DFT results

Cs4IrO4 (C2/m); r2SCAN meta-GGA; stiffness coefficient c11 42.9 GPa; stiffness coefficient c12 22.8 GPa; stiffness coefficient c13 18.1 GPa; stiffness coefficient c22 65.4 GPa; stiffness coefficient c23 14.5 GPa; stiffness coefficient c33 48.7 GPa
Mn3O4F2 (C2/m); r2SCAN+U; stiffness coefficient c11 328 GPa; stiffness coefficient c12 35.6 GPa; stiffness coefficient c13 135 GPa; stiffness coefficient c22 433 GPa; stiffness coefficient c23 125 GPa; stiffness coefficient c33 355 GPa
La6Au2CO (P21/c); r2SCAN meta-GGA; stiffness coefficient c46 1.5 GPa
RbTlSe5 (Cm); r2SCAN+rVV10; stiffness coefficient c44 10.6 GPa; stiffness coefficient c55 17.5 GPa; stiffness coefficient c66 16.8 GPa; stiffness coefficient c15 -4.9 GPa; stiffness coefficient c25 -5.7 GPa; stiffness coefficient c35 0.9 GPa
InGa2MoO6 (C2/c); r2SCAN+U; stiffness coefficient c44 73.9 GPa; stiffness coefficient c55 65.6 GPa; stiffness coefficient c66 59.9 GPa; stiffness coefficient c15 -5.1 GPa; stiffness coefficient c25 6.5 GPa; stiffness coefficient c35 -1.1 GPa
CrSnSe3 (P21/m); r2SCAN+rVV10; stiffness coefficient c11 118 GPa; stiffness coefficient c12 29.2 GPa; stiffness coefficient c13 19.0 GPa; stiffness coefficient c22 112 GPa; stiffness coefficient c23 16.6 GPa; stiffness coefficient c33 41.3 GPa
manganese antimony telluride (MnSb2Te4) (C2/m); r2SCAN+rVV10; stiffness coefficient c44 4.0 GPa; stiffness coefficient c55 13.9 GPa; stiffness coefficient c66 31.2 GPa; stiffness coefficient c15 1.5 GPa; stiffness coefficient c25 -0.7 GPa; stiffness coefficient c35 -0.4 GPa
Ca2PdZn7 (P-4m2); r2SCAN meta-GGA; stiffness coefficient c11 81.8 GPa; stiffness coefficient c12 55.0 GPa; stiffness coefficient c13 59.5 GPa; stiffness coefficient c33 106 GPa; stiffness coefficient c44 25.0 GPa; stiffness coefficient c66 25.6 GPa
Ag3InTiSe4 (P-43m); r2SCAN+rVV10 (remark: elastically unstable); stiffness coefficient c11 53.2 GPa; stiffness coefficient c12 28.4 GPa; stiffness coefficient c44 -2.1 GPa
YFeAl (Imma); r2SCAN meta-GGA; stiffness coefficient c11 176 GPa; stiffness coefficient c12 30.2 GPa; stiffness coefficient c13 39.6 GPa; stiffness coefficient c22 161 GPa; stiffness coefficient c23 60.3 GPa; stiffness coefficient c33 138 GPa
KClF4 (I4/mcm); r2SCAN meta-GGA; stiffness coefficient c11 29.8 GPa; stiffness coefficient c12 21.2 GPa; stiffness coefficient c13 20.3 GPa; stiffness coefficient c33 40.0 GPa; stiffness coefficient c44 10.1 GPa; stiffness coefficient c66 12.1 GPa
double perovskite Dy2NiMnO6; r2SCAN+U; stiffness coefficient c44 119 GPa; stiffness coefficient c55 88.7 GPa; stiffness coefficient c66 101 GPa; stiffness coefficient c15 -0.4 GPa; stiffness coefficient c25 -7.0 GPa; stiffness coefficient c35 12.4 GPa